Calculated properties

With r2SCAN+rVV10 shifted to the HSE06 gap, we obtain for Tl3NdTm2Se6 (space group C2/m) a long-wavelength index of refraction of 2.74, a high-frequency dielectric constant ε∞ of 7.52, a RI at 589 nm of 3.00, a static electronic birefringence of 0.088, a double refraction for 589 nm light of 0.113 and a direct-transition absorption onset at α = 1 × 10⁴ cm⁻¹ of 2.81 eV.
Calculations on Mg2Ir2Si3 (space group C2/m) with DFT-r2SCAN yield a hyperbolic spectral bandwidth Δ(ħω) of 0.00 eV and an average interband ε₂ between 800 and 2500 nm of 23.
Calculations on Ag2UW2O10 (space group Pnma) with DFT-r2SCAN yield a W 5d orbital occupancy per atom of 3.1, a normalized first moment of the occupied W 5d projected density of states about the VBM of -5.34 eV, an O 2p orbital occupancy per atom of 4.7 and a normalized first moment of the occupied O 2p projected density of states about the VBM of -3.64 eV.
With DFT-r2SCAN, we obtain for Y6Cu2Ag (space group Immm) an absorptive part of the interband relative permittivity at 3 eV of 7.0 and an absorptive part of the interband relative permittivity at 5 eV of 4.6.